Simulation summary

| Formula | Space group | System | Functional | Remark | Result |
|---|---|---|---|---|---|
| CaPdGa11 | P-1 | neutral Ga vacancy (7-fold site), 26-atom cell | PBEsol | - | density of states N(E) averaged over approximately E_F ± 0.4 eV 0.372 states/eV per atom |
| ZrMo3C2N2 | C2/m | (010) surface, 5.9 Å film | HSE06 | - | WF 3.53 eV |
| Nb₃TiC₂Ge₂(11-20) slab | #156 | 4.7 Å slab | HSE06 | - | density of states N(E) averaged over approximately E_F ± 0.2 eV 0.276 states/eV per atom |
| SrIn₂I₄(100) slab | #12 | 18.2 Å slab | PBEsol | - | electron affinity χ 3.28 eV |
| BeZnSe₂ | #26 | - | r2SCAN+D3(BJ) | - | computed direct band gap 3.051 eV |
| Sc3GaO | P63/mmc | - | r2SCAN | - | unit-cell parameter a 6.124 Å; cell parameter along the c axis 5.102 Å |
| Ru3Co2Ni | P3m1 | (11-20) surface, 7.9 Å film | LDA | doubtful: it includes the strain energy of another functional's geometry | E_surf 3.55 J/m2 |
| MgSc5CuNi5 | Cm | - | PET-OMat-S (machine-learned potential) | - | polycrystalline transverse sound velocity 2.758 km s⁻¹; Debye temperature Θ_D from the average sound velocity 366.4 K |
| Pb₇Se₅Te₂ | #12 | neutral vacant Se site (Va(Se)) (site 3 of 3), 42-atom simulation cell | r2SCAN | - | average outward breathing displacement of the defect's nearest neighbours -0.119 Å; max. displacement of host atoms 0.297 Å |
| HfZrW2C4 | C2/m | (010) surface, 7.9 Å film | PBEsol | - | density of states N(E) averaged over approximately E_F ± 0.2 eV 0.467 states/eV per atom |
| La₂TiIr₃Si₄ | #115 | neutral vacant Si site (Va(Si)) (site 3 of 3), 30-atom simulation cell | rev-vdW-DF2 | - | density of states N(E) averaged over approximately E_F ± 0.4 eV 0.698 states/eV per atom |
| Zr5BSn3 | P63/mcm | Bi substituting for Sn, 1 in 12 | PET-OMAD-S (machine-learned potential) | - | ΔE_sub 0.40 eV |
| ordered LaGa₀.₅Al₂.₅(010) slab | #38 | 6.6 Å slab | PBEsol | - | WF 3.50 eV |
| VPd3Cu2 | - | (101) film, about 13 Å thick ({301} on the underlying tetragonal axes), with Ag for the outermost Cu | HSE06 | - | WF 4.28 eV |
| Pb₃SSe₂(010) slab | #11 | 4.3 Å slab | TPSS | - | valence band maximum below the vacuum level 4.76 eV |
| KIrS₂(11-20) slab | #160 | 12.9 Å slab | HISS+SOC | - | valence band maximum below the vacuum level 4.11 eV |
| Si₃CGe₂ | #8 | neutral vacant C site (Va(C)), 36-site supercell, all Δμ = 0 relative to the elemental phases | SevenNet-0 (machine-learned potential) | - | formation energy E_f -0.06 eV |
| CaZn2GaAl | Imm2 | (100) surface, 10.2 Å film | vdW-DF-cx | - | WF 3.58 eV |
| LiSc₂BiO₆ | #146 | neutral interstitial Cu atom (Cuᵢ), 40-atom simulation cell | PBEsol+U | - | total spin magnetic moment of the cell 1 μ_B; maximum local spin moment 0.624 μ_B |
| YHf2Rh3 | P4/mmm | - | LDA | - | density of states N(E) averaged over approximately E_F ± 0.2 eV 0.803 states/eV per atom |
| Ti₅Se₄ | #87 | Zr substituting for Ti (Zr(Ti)) (7-fold site), sublattice concentration 1/15 | HSE06 | - | ΔE_sub -0.03 eV |
| ordered Ta₀.₇₅Nb₀.₂₅B | #221 | - | WC | doubtful: it includes the strain energy of another functional's geometry | mixing energy relative to TaB and NbB in the Fm-3m structure -1.502 meV atom⁻¹ |
| CuBSSe | #9 | - | r2SCAN | - | computed direct band gap 1.649 eV |
| Co8Al | I4/mmm | (001) surface, 5.2 Å film | r2SCAN | - | computed band gap 0.00 eV |